[RPBE//r²SCAN+rVV10] MnCl2 (10-14) surface, reaction Mn(NMe2)* + Cl* + HNMe2(g) → Mn(NMe2)2* + HCl(g) at a top Mn atom (originally bonded to 5 Cl), 1.58 nm^2 surface supercell (remark: not checked against measurements): reaction energy for uptake of the ligand = 1.49 eV
[HSE06-D3(BJ)//r²SCAN+rVV10] 5-fold site on the CrF3(01-12) surface, reaction Cr* + F* + Sn(acac)2(g) → Cr(acac)* + SnF(acac)(g) at a top Cr atom (originally bonded to 5 F), 1.27 nm^2 surface supercell (remark: not checked against measurements): reaction energy for uptake of the ligand = -1.39 eV
[rev-vdW-DF2//r²SCAN+rVV10] (111) face of β-PbF2, reaction Pb(OCH3)* + F* + Si(CH3)3(OCH3)(g) → Pb(OCH3)2* + SiF(CH3)3(g) at a top Pb atom (originally bonded to 7 F), 1.35 nm^2 surface supercell (remark: not checked against measurements; may include a rearrangement of the surface): reaction energy for uptake of the ligand = 0.10 eV
[ωB97M-V//r²SCAN+rVV10] 5-fold site on the GaF3(01-12) surface, reaction GaBr2* + F* + SiBr4(g) → GaBr3* + SiFBr3(g) at a top Ga atom (originally bonded to 5 F), 2.01 nm^2 surface supercell (remark: not checked against measurements; a state may be metastable): reaction energy for uptake of the ligand = 0.25 eV
[HSE06-D3(BJ)//r²SCAN+rVV10] α-AlF3(01-12), six-coordinated site, reaction Al(acnac)* + F* + Hacnac(g) → Al(acnac)2* + HF(g) (acnac = 4-iminopent-2-en-2-olate) at a top Al atom (originally bonded to 6 F), 1.92 nm^2 surface supercell (remark: not checked against measurements; a state may be metastable): reaction energy for uptake of the ligand = 0.14 eV
[HSE06-D3(BJ)//r²SCAN+rVV10] (-111) face of β-ZrF4, reaction Zr* + F* + SiH4(g) → ZrH* + SiH3F(g) at a top Zr atom (originally bonded to 6 F), 1.80 nm^2 surface supercell (remark: not checked against measurements): reaction energy for uptake of the ligand = 1.12 eV
[HSE06-D3(BJ)//r²SCAN+rVV10] fluorinated m-HfO2(-111) with 18.3 F/nm², reaction Hf(HCOO)3* + F* + HCOOH(g) → Hf(HCOO)4* + HF(g) at a top Hf atom (originally bonded to 6 F; already out on the surface, 6.3 Å from its lattice site), on a reconstructed surface, cell area 1.31 nm² (remark: not checked against measurements; includes a rearrangement of the surface; the last uptake includes an O atom's return to its site; the surface has many rebuilt forms, and lower ones may exist; the surface is metastable, as it has a lower form): reaction energy for uptake of the ligand = -0.38 eV
[HSE06-D3(BJ)//r²SCAN+rVV10] δ-ZnCl2(100), reaction Zn(PEt3)* + PEt3(g) → Zn(PEt3)2* at a top Zn atom (originally bonded to 4 Cl), 1.82 nm² cell (remark: not checked against measurements): reaction energy for uptake of the ligand = -0.92 eV